DFT results

[DFT (PBEsol)] Pb4SeSTe2 (space group P4/mmm): heat of formation = -0.39 eV per atom
[r2SCAN meta-GGA] ScAlO3 (space group R3m) (remark: doubtful: it includes the strain energy of another functional's geometry): heat of formation = -3.58 eV per atom
[r2SCAN meta-GGA] wurtzite SnC, initially wurtzite: heat of formation = 0.69 eV per atom
[r2SCAN meta-GGA] BaSrTi2O6 (space group Fm-3m) (remark: doubtful: it includes the strain energy of another functional's geometry): heat of formation = -3.39 eV per atom
[DFT (PBEsol)] Hf3VO8 (space group Pmmm): heat of formation = -3.21 eV per atom
[MACE-MPA-0 (machine-learned potential)] Ca2ZrPbO6 (space group P4/mmm): heat of formation = -2.41 eV per atom
[r2SCAN meta-GGA] CdZnO2 (space group Pmn21) (remark: doubtful: it includes the strain energy of another functional's geometry): heat of formation = -1.40 eV per atom
[SCAN] AgInSn (space group F-43m): heat of formation = 0.09 eV per atom
[DFT-LDA] WVO4 (space group P21/c) (remark: doubtful: it includes the strain energy of another functional's geometry): heat of formation = -2.48 eV per atom
[r2SCAN meta-GGA] SnGe2C (space group P-6m2): heat of formation = 0.46 eV per atom
[LAK] SnReS2Te2 (space group Pmn21) (remark: doubtful: it includes the strain energy of another functional's geometry): heat of formation = -0.06 eV per atom
[PET-OMat-S (machine-learned potential)] ordered Cd0.25Hg0.75S (space group P3m1): heat of formation = -0.25 eV per atom